formula & space group & case & theory & remark & result & observed \\
\hline
Mn$_2$Sb$_2$O$_5$ & P$\bar{3}$m1 & pressure: 3 GPa & rev-vdW-DF2 & - & max. atomic spin moment m$_s$ 4.383 Bohr magnetons & - \\
BaEu$_2$Ir$_4$Si$_{16}$ & I4/mmm & - & PBE+U & - & max. atomic spin moment m$_s$ 6.680 Bohr magnetons & - \\
Li2MnN2 & P-3m1 & +1.5% uniaxial strain along [1-100] & DFT (PBEsol) & - & max. atomic spin moment m$_s$ 2.503 Bohr magnetons; strain-induced change in total energy 1.706 meV/atom; uniaxial normal stress (compression negative) 4.417 GPa & - \\
V$_7$BiO$_{12}$ & Cm & - & PBE+U & - & max. atomic spin moment m$_s$ 2.010 Bohr magnetons & - \\
cubic perovskite KNiF$_3$ & Pm$\bar{3}$m & under biaxial strain of +0.75% in the (001) plane & DFT (PBEsol) & not the ground state & max. atomic spin moment m$_s$ 1.725 Bohr magnetons & unstrained KNiF3 (perovskite, Pm-3m): ordered moment 1.9 μB (for Ni, neutron diffraction) \\
Fe$_2$SnBi$_3$O$_8$ & Ama2 & - & PBE+U & - & max. atomic spin moment m$_s$ 4.300 Bohr magnetons & - \\
Mo$_4$AlS$_8$ & F$\bar{4}$3m & - & DFT (PBEsol) & - & max. atomic spin moment m$_s$ 0.099 Bohr magnetons & - \\
Ca2Fe6P5 & I4/mmm & - & DFT (PBE) & - & max. atomic spin moment m$_s$ 0.450 Bohr magnetons & - \\